Within PET-OMAD-S (machine-learned potential), Al5As4P (#82) (remark: without LO-TO splitting) is found to have a highest optical phonon frequency at Γ of 402 cm-1.

Within HSE06 hybrid DFT, ScRuSn5 (#123) is found to have an elastic tensor component C33 of 118.3 GPa, an elastic tensor component C44 of 23.61 GPa, an isotropic Poisson ratio (VRH) of 0.360, a longitudinal sound speed in the polycrystalline material of 3.924 km/s, a polycrystalline transverse sound velocity of 1.833 km/s and a Debye temperature from elastic constants of 217.3 K.

Within OFR2, Ag2CdGeSeTe3 (Aem2) (Cm order with 42% unlike pairs) (remark: doubtful: it includes the strain energy of another functional's geometry) is found to have a formation enthalpy of -0.19 eV atom⁻¹.

InGaS2 (P3m1) was studied in rev-vdW-DF2 (remark: without LO-TO splitting), where its highest optical phonon frequency at Γ equals 319 cm-1.

Within PET-OMAD-S (machine-learned potential), BiMoN3 (#40) is found to have a formation enthalpy of 0.05 eV atom⁻¹.

Within DFT (PBEsol), Lu3NbO7 (#62) is found to have a frequency of the lowest Γ-point optical mode (negative values denote imaginary frequencies) of 40.85 cm-1, a relative permittivity εr (electronic contribution, averaged over directions) of 4.972 and a zero-frequency electronic refractive index (directional average) of 2.230.

Cd2Hg6S5Te3 (#156) was studied in PET-MAD-S 1.6 (machine-learned potential), where its frequency of the lowest Γ-point optical mode (negative values denote imaginary frequencies) equals 12.48 cm-1.

Sn6GeSi3 (R3m) (+1.5% biaxial strain in the (0001) plane) was studied in r2SCAN meta-GGA (remark: doubtful: the k-mesh, or the interpolation on it, may be too coarse), where its density of states within about 0.2 eV of the Fermi energy equals 0.071 states/eV per atom.

CdHg3Zn3Te7 (#160) was studied in HSE06 hybrid DFT, where its calculated E_gap equals 0.76 eV.

Within HSE06 hybrid DFT, delafossite YCuO2 (#166) ((0001)-plane biaxial strain: +2%) is found to have a lattice strain perpendicular to the (0001) planes of -1.194 %.

Zn4SSe3 (Pmm2) was studied in r2SCAN+rVV10, where its orientationally averaged effective hole mass (harmonic average) equals 0.340 m₀.

Within r2SCAN meta-GGA, Cd4ZnSeTe4 (#160) is found to have an orientationally averaged effective hole mass (harmonic average) of 0.222 m₀.

GeSb4S7 (#164) was studied in DFT-LDA, where its formation enthalpy equals -0.35 eV atom⁻¹.

BiInCl6 (R-3) was studied in BEEF-vdW (remark: doubtful), where its orientationally averaged effective hole mass (harmonic average) equals 1.972 m₀.

Within DFT (PBEsol), HfTa2NiSi4 (Pmm2) (at 3 GPa) is found to have an a-axis length of 3.724 angstrom, a cell length b of 6.657 angstrom, a cell parameter along the c axis of 4.715 angstrom, a theoretical density of 10.11 g/cm³, an avg. NN distance rNN of 2.446 angstrom and an average nearest-neighbor distance at the 10-coordinate Hf site of 2.865 angstrom.

LaHfP2 (#166) was studied in AM05, where its formation enthalpy equals -1.45 eV atom⁻¹.